DFT results

Formula, Space group, System, Method, Remark, Total magnetic moment per atom [μB/atom]
Ti3Cu4, I4/mmm, -, r2SCAN meta-GGA, -, 0.07
Gd2AgZn, P4/mmm, -1% biaxial strain in the (001) plane, r2SCAN meta-GGA, -, 3.77
Hf2MnAu9, P4/mmm, -, DFT (PBEsol), doubtful, 0.39
MgMnH6, P312, -, TASK, not the ground state, 0.38
PtRuF6, P312, -, DFT (PBEsol), -, 0.01
VRuFePt, Pmmm, -, DFT (PBEsol), doubtful, 0.34
La2Mn2O5, Pbam, +3% shear strain between [001] and [010], r2SCAN meta-GGA, -, 0.89
Pb2FeSbO6, Fm-3m, -, DFT (PBEsol), not the ground state, 0.50
ScInGaCrO6, R3, -, PBE0, -, 0.30
Nb2VSe4Te2, P3m1, -, HSE06 hybrid DFT, -, 0.32
V2SnO6, P-31m, spins alternating (0001) planes, PBEsol+SOC, -, 0.00
SrCrF4, I4/mcm, spins ferromagnetic, LDA+U, -, 0.67